Calculated properties

With AM05, we obtain for nickel incorporated on the aluminum sublattice (6-fold site) in Al$_2$SiO$_5$ [Pnnm, orthorhombic] (1-in-8 replacement) (remark: doubtful: it includes the strain energy of another functional's geometry) a substitutional energy of 6.23 eV. With DFT (LDA), we obtain for boron incorporated on the sulfur sublattice (site 3 of 3) in Sc$_6$GeS$_5$ [C2/m, monoclinic] (1-in-20 replacement) (remark: doubtful: it includes the strain energy of another functional's geometry) a substitutional energy of 3.26 eV. Calculations on bromine incorporated on the selenium sublattice (site 6 of 6) in PtZrHfSe$_6$ [P3m1, trigonal] (1-in-24 replacement) with vdW-DF3-opt1 (remark: doubtful: it includes the strain energy of another functional's geometry) yield a substitutional energy of 0.35 eV. With DFT (r2SCAN), we obtain for silver incorporated on the copper sublattice in NiCuYBaO$_5$ [P4mm, tetragonal] (1-in-4 replacement) (remark: doubtful) a substitutional energy of 0.64 eV. Calculations on titanium incorporated on the aluminum sublattice (site 2 of 2) in Al$_2$CaO$_4$ [P2$_1$/m, monoclinic] (1-in-16 replacement) with DFT-PBEsol yield a substitutional energy of 1.45 eV. Calculations on chromium incorporated on the platinum sublattice in CuAu-I-type MnPt (1-in-16 replacement) with mBEEF (remark: doubtful: it includes the strain energy of another functional's geometry) yield a substitutional energy of 1.71 eV. With vdW-DF2, we obtain for bismuth incorporated on the hafnium sublattice in Ni$_2$HfSi$_2$ [I4/mmm, tetragonal] (1-in-5 replacement) a substitutional energy of 3.99 eV. With hybrid DFT (HSE06), we obtain for zirconium incorporated on the tungsten sublattice in 2H-WTe$_2$ [P6$_3$/mmc, hexagonal] (1-in-8 replacement) (remark: doubtful: it includes the strain energy of another functional's geometry) a substitutional energy of -1.53 eV. Calculations on bismuth incorporated on the selenium sublattice (4-fold site) in NaSe$_2$ [I$\bar{4}$2d, tetragonal] (1-in-32 replacement) with PET-OMAD-S (machine-learned potential) yield a substitutional energy of 0.49 eV. With DFT (r2SCAN), we obtain for gallium incorporated on the germanium sublattice in Mn$_2$Ge [P6$_3$/mmc, hexagonal] (1-in-12 replacement) (remark: doubtful) a substitutional energy of -0.16 eV. With hybrid DFT (HSE06), we obtain for Sb substituting for Se in SnGeSeTe [Cm] (1 in 9) (remark: doubtful: it includes the strain energy of another functional's geometry) a substitutional energy of 1.16 eV. Calculations on chlorine incorporated on the polonium sublattice in CuFr$_5$O$_2$Po [P4/mmm, tetragonal] (1-in-4 replacement) with hybrid DFT (HSE06) (remark: doubtful: it includes the strain energy of another functional's geometry) yield a substitutional energy of -0.40 eV.